Simulation summary

With B3LYP-D4/C-PCM, we obtain for the third transition state in the aqueous cleavage of the Si-N bond of Si(NH2)3-NHSi(OH)3 (a cluster model of silicon nitride) by OH⁻ (3 further explicit waters, etchant at 1 mol/L, associative path; at this point: 2 H transfers) a Si-N distance (bond to the leaving group) of 1.892 Å and a magnitude of the imaginary frequency of 979 cm-1.
With RPBE-D3//r²SCAN+rVV10, we obtain for hexafluoroacetylacetone (enol) adsorbed on 4H-SiC(0001), with one H on each top Si atom (undissociated, 1.02 molecules/nm²) (remark: not checked against measurements) an adsorption energy (negative if bound) of -0.35 eV.
With transition-state theory on optB88-vdW//r²SCAN+rVV10 (no better than guessing on published processes), we obtain for the initial uptake of pentakis(dimethylamido)tantalum after the inhibitor butanethiol (100 Pa; a layer with a one-molecule gap in each cell wherever it stays) on bare Cu(111) versus methylated amorphous SiO2 (a model of SiOCH), with 2.8 Si-CH3 and 1.4 OH per nm² (precursor at 10 Pa) (remark: r2SCAN+rVV10 missed its lab check on sticking probabilities; first steps on ideal surfaces, not a film's selectivity; one patch of a glass that a learned potential made; the limits are for a further step that takes 1 s or no time; the slab may have a lower form; this approach missed its lab check on selectivity; uptake on Cu(111) is rough) a lower limit of log10 of the uptake rate on Cu(111) over that on SiOCH (150 °C) of -32.5, a lower limit of log10 of the uptake rate on Cu(111) over that on SiOCH (250 °C) of -27.4, a upper limit of log10 of the uptake rate on Cu(111) over that on SiOCH (150 °C) of -24.1 and a upper limit of log10 of the uptake rate on Cu(111) over that on SiOCH (250 °C) of -20.6.
Calculations on the reaction O-H* + Ru(acac)3 → O-Ru(acac)2* + Hacac (Ru(acac)3 = tris(acetylacetonato)ruthenium) on amorphous MoO3 with an OH density of 4.1 nm⁻², as a model of native Mo oxide (1.46 nm² supercell, gas pressure 10 Pa) with transition-state theory on optB88-vdW//r²SCAN+rVV10 (remark: r2SCAN+rVV10 missed its lab check on sticking probabilities; an upper limit; from a constrained structure, not a true saddle; one patch of a glass that a learned potential made; with estimated vibrations) yield a log10 of the reaction probability per collision (250 °C) of -0.3.